Simulation summary

r²SCAN+rVV10 + harmonic transition-state theory on rescaled rev-vdW-DF2 geometries and vibrations run on inward diffusion of F at the Mo/Si-terminated tetragonal MoSi2(110) surface, the most weakly bound atom of an adsorbed layer of 5.6 F atoms/nm² (3 per cell), with the others left on the surface, from its most stable site on the surface to that 2.15 to 4.3 Å deep (remark: not checked against measurements; a lower route may have been missed; rough, as the saddle is mainly a motion of other atoms; the saddle leads to a state with a displaced host atom) finished: lg(k/s⁻¹) at 200 °C = -45.4, lg(k/s⁻¹) at 300 °C = -35.4, lg(k/s⁻¹) at 400 °C = -28.3
r²SCAN on r²SCAN+rVV10 geometries run on bare Cu(111) slab, surface Cu atom (bonded to 9 Cu, and to C of the adsorbate; level with the adsorbate-free surface's top heavy atom; one of 3 alike) beside the adsorbed product of the step NMe2* → NMe* + CH3* (earlier: NMe2 is adsorbed alone), coverage 1.14 per nm² (remark: the product may have lower forms) finished: ground-state QTAIM charge of Cu = 0.12 e, Bader atomic charge q(Cu) in the core-hole final state, hole charge counted = 0.62 e, spread of initial-state Cu 2p3/2 binding-energy shifts over like sites (maximum minus minimum) = 0.08 eV
DFT-HSE06 run on O vacancy near the interfaces of Hf₀.₅Zr₀.₅O₂ over SiO₂ on Si(001), 0.9 Å into the amorphous SiO2 from interface 2, the first interface of SiO2 with Hf0.5Zr0.5O2, at a site bonded to 1 Si + 1 Zr, Fermi level at the VBM of Si, against O2 molecules (remark: one site in one model; includes a wider rearrangement of the stack; not checked against measurements) finished: formation energy for a defect charge of +2 = 2.35 eV
RPBE//r²SCAN+rVV10 run on bare Ti(0001), reaction Ti(NMe2)4 → Ti(NMe2)3* + NMe2* (dissociative adsorption), 1.19 nm² cell (remark: not checked against measurements; its electronic state is in doubt; r2SCAN+rVV10's magnetism here may be an artefact) finished: reaction energy ΔE, separated reactants → product = 0.00 eV, product energy referenced to the separated reactants, at the energetically preferred site found = 0.05 eV